r²SCAN predicts that a neutral missing Mg atom in tetragonal GaPt9Mg2 (space group P4/mmm) (24-atom cell, chemical potentials of the pure elements) has a defect formation enthalpy ΔH_f of 3.4 eV. PBEsol predicts that a neutral missing Pd atom in tetragonal PdMnP (space group P4/nmm) (24-atom cell, chemical potentials of the pure elements) has a defect formation enthalpy ΔH_f of 1.4 eV. PBEsol gives a neutral missing Zr atom (next to 5 Ge, 6 Pd and 4 Zr) in monoclinic PdZrGe (space group P21/m) (36-atom cell, chemical potentials of the pure elements) a defect formation enthalpy ΔH_f of 3.4 eV. PBEsol predicts that a neutral native Ir interstitial in monoclinic RhIr3Si4 (space group Pm) (32-atom cell, chemical potentials of the pure elements) (remark: doubtful: a label or description may not fit the structure that was computed) has a defect formation enthalpy ΔH_f of 3.1 eV. HSE06 predicts that a neutral Hf vacancy (site 6 of 8) in Hf8CN5 (space group Cm) (28-atom cell, from the pure elements) (remark: doubtful: it includes the strain energy of another functional's geometry) has a defect formation enthalpy ΔH_f of 2.1 eV. PBEsol predicts that a neutral missing Ti atom in tetragonal PdTiZr (space group P4/mmm) (54-atom cell, chemical potentials of the pure elements) has a defect formation enthalpy ΔH_f of 2.6 eV. r²SCAN gives a neutral native Ge interstitial in orthorhombic Cu2Sr3Ge3 (space group Cmcm) (32-atom cell, chemical potentials of the pure elements) a defect formation enthalpy ΔH_f of 0.1 eV. r²SCAN gives neutral Pb on the Se site (site 1 of 2) in orthorhombic ordered PbSe0.6Te0.4 (space group Immm) (30-atom cell, chemical potentials of the pure elements) a defect formation enthalpy ΔH_f of 2.9 eV. vdW-DF predicts that a neutral missing Ag atom in cubic AlAgBaH6 (space group F-43m) (36-atom cell, chemical potentials of the pure elements) (remark: doubtful: it includes the strain energy of another functional's geometry) has a defect formation enthalpy ΔH_f of -0.5 eV. PBEsol+D3(BJ) predicts that a neutral missing Si atom in tetragonal Zn2GeSiN4 (space group I-42m) (40-atom cell, chemical potentials of the pure elements) (remark: doubtful: it includes the strain energy of another functional's geometry) has a defect formation enthalpy ΔH_f of 11.6 eV. GAM predicts that neutral Mo on the Ta site (site 3 of 4) in monoclinic Mo2NbTa4C7 (space group Cm) (42-atom cell, chemical potentials of the pure elements) (remark: doubtful: it includes the strain energy of another functional's geometry) has a defect formation enthalpy ΔH_f of 1.2 eV. PET-OMat-S (machine-learned potential) gives a neutral Sn-on-Sb antisite in Ag2SnSbTe4 (space group P2/m) (32-atom cell, from the pure elements) a defect formation enthalpy ΔH_f of -0.4 eV.